Q: What does LDA give for a free-standing 2D crystal of CuS2C2O6F6 in P-1 (2 layers)?
A: The net magnetic moment μ is 0.00 Bohr magnetons per atom.

Task: estimate the PBEsol result for the Hf-Cu-In compound HfCu2In in Fm-3m.
Answer: volume per atom 15.7 Å3/atom

Task: estimate the LDA result for the (100) surface of LaNiRuGe2 (lanthanum nickel ruthenium germanide) in I-4m2 (8.1 Å film) (remark: doubtful: the cells may differ in a second way, such as a distortion that only some of them made, so their differences needn't come from the stated change).
Answer: work function Φ 4.21 eV

Q: What does MACE-MPA-0 (machine-learned potential) give for Pt3Ni5 in P4/mmm?
A: The lowest q = 0 optical phonon frequency ν_opt (minus sign if imaginary) is 58.09 cm⁻¹.

Task: estimate the HSE06 result for the Ni-Pd-Al compound NiPdAl2 in P2_1.
Answer: calculated band-gap energy 0.00 eV

Task: estimate the PBEsol result for Ca2YAu2AgIn3 in Amm2.
Answer: ΔHf -0.64 eV/atom

Task: estimate the BEEF-vdW result for a neutral Cu monovacancy (V_Cu) (next to 1 Au, 1 Cu and 6 Sn) in Co-Au-Cu-Sn compound CoAu2Cu3Sn6 in P3m1 (36-atom cell).
Answer: DOS near EF (about ±0.4 eV) 0.460 states/eV per atom

Task: estimate the r2SCAN result for the (11-20) surface of Ga4InN2As3 in R3m (5.6 Å film) (remark: doubtful: the cell's symmetry or starting geometry may have kept it from a lower structure).
Answer: mean nearest-neighbour distance 2.201 Å, slab thickness between the outermost nuclei 4.947 Å and shortest nearest-neighbor distance 1.873 Å

Q: What does MACE-MPA-0 (machine-learned potential) give for Fe replacing Rh (Fe_Rh) in Ti-Rh-Co compound TiRhCo2 in P4/mmm (1 in 8) (remark: doubtful: it relaxed to a cell whose proportions differ from the given one's by over 8%)?
A: The substitution energy E_sub is 0.64 eV.

Q: What does MS-PBEl give for the Ti-Sn compound Ti3Sn in Pm-3m?
A: The DOS near EF (about ±0.4 eV) is 1.380 states/eV per atom.

Task: estimate the PBEsol result for the (10-10) surface of LaPdIn in P-62m (19.7 Å film).
Answer: surface energy 1.20 J m-2

Q: What does HSE12s give for a neutral As-on-Ga antisite (site 1 of 2) in In2Ga2N3As in Cm (32-atom cell)?
A: The DOS near EF (about ±0.4 eV) is 0.082 states/eV per atom.

Q: What does HSE06 give for the (001) surface of CuTa2O6 in P-1 (11.9 Å film) (remark: not the ground state)?
A: The calculated band-gap energy is 3.87 eV.
When bulk CuTa2O6 (phase not stated) is measured, the band gap is 2.4 eV.

Task: estimate the HSE06 result for the Ta-Ti-Nb-Mo compound Ta2TiNb3Mo10 in Amm2.
Answer: DOS near EF (about ±0.4 eV) 0.550 states/eV per atom and mixing energy relative to TaNb2Mo5 and TaTi2Mo5 in the I4/mmm structure -6.303 meV atom⁻¹

Q: What does rVV10 give for Sr5BaS3I6 in Cm?
A: The volume per atom is 37.8 Å3/atom.

Task: estimate the PET-MAD-S 1.6+D3(BJ) (machine-learned potential) result for Pd3V2S8 in P-3m1 (remark: doubtful: it relaxed to a cell whose proportions differ from the given one's by over 8%).
Answer: elastic modulus C44 12.00 GPa and Voigt-Reuss-Hill Poisson ratio ν_VRH 0.334

Q: What does PBEsol give for Ge replacing Pb (Ge_Pb) in a sheet of PbFAt (1 in 8) (remark: doubtful)?
A: The electron affinity is 4.33 eV.

Task: estimate the PBEsol result for Cu replacing Fe (Cu_Fe) (site 1 of 4) in Sc-Ti-Fe compound ScTi3Fe8 in R3m (1 in 24) (remark: doubtful).
Answer: DOS near EF (about ±0.4 eV) 1.081 states/eV per atom, spin polarization near the Fermi level -11.27 %, cell spin magnetic moment 26.89 Bohr magnetons and largest atomic spin magnetic moment 1.673 Bohr magnetons

Q: What does r2SCAN give for the (110) surface of Ir-Co compound Ir4Co in I4/m (8.4 Å film)?
A: The calculated band-gap energy is 0.00 eV.

Q: What does PET-OMAD-S (machine-learned potential) give for Mg2Cd3Te5 (magnesium cadmium telluride) in R3m?
A: The volume per atom is 33.9 Å3/atom.

Task: estimate the HSE06 result for the (10-11) surface of Y-Ir-Pd compound Y4Ir2Pd in R-3m (8.2 Å film).
Answer: work function Φ 2.72 eV

Task: estimate the r2SCAN+SOC result for a neutral La vacancy (next to 6 B, 2 La and 12 Ni) in LaNi3GaB in P-31m (36-atom cell).
Answer: DOS near EF (about ±0.4 eV) 0.462 states/eV per atom

Task: estimate the r2SCAN+SOC result for S replacing Te (S_Te) (site 1 of 3) in a sheet of Ta2Te3 (tantalum telluride) (1 in 18).
Answer: DOS near EF (about ±0.4 eV) 0.334 states/eV per atom

Task: estimate the r2SCAN result for Ba2PbRuO6 (barium lead ruthenium oxide) in I4/m.
Answer: a-axis length 5.934 Å and cell parameter along the c axis 8.488 Å